First-principles data

According to r2SCAN+rVV10, a C atom (in a molecule with no bond to the surface; bonded to 3 H and N; one of 4 alike) of intact adsorbed W(NtBu)2(NMe2)2 on β-Si3N4(0001) with 6.0 NH2 and 6.0 NH per nm² (coverage 0.67 per nm²) has a minimum C–H bond length of 1.09 angstrom, a longest C–H bond length of 1.10 angstrom, a d(C–N) of 1.45 angstrom and a height relative to the topmost heavy atom of the surface before adsorption of 2.8 angstrom.

At the ωB97M-V/C-PCM//B3LYP-D4 level, Si-Si oxidation in SiF3-SiH3 (Si cluster model) by aqueous H2O2 + NH3 (+3 explicit H2O, [etchant] = 1 mol/L, preassociated, alternative to the lowest path, stepwise oxidation) (remark: this method missed its lab check) shows a Δ‡G at 25 °C (greatest increase from the reactants or any preceding local minimum) of 40.7 kJ mol⁻¹.

According to ωB97X-D3(BJ), the encounter complex in the gas-phase protolytic reaction of GaF3 with PH3 yielding Ga(PH2)F2 and HF (in the singlet electronic state) has a H–F distance (bond formed in the reaction) of 3.71 angstrom and a bond order (Mayer) of the H–F bond formed on going from reactants to products of 0.00.

At the LAK on r2SCAN geometries level, an O atom (bonded to 2 Ga and 2 Zn; 2.49 Å from the defect) at interstitial H (charge -1; as H on metal; nearest metals Ga at 1.7 Å, Zn at 1.8 Å, Ga at 2.2 Å, Zn at 3.0 Å and Ga at 3.1 Å) in amorphous Ga-Zn oxide (Ga:Zn = 2:1) (remark: such values missed their lab check; a learned potential made the glass; usually not the lowest form at this charge) shows a C_Q(¹⁷O) of 1.52 MHz.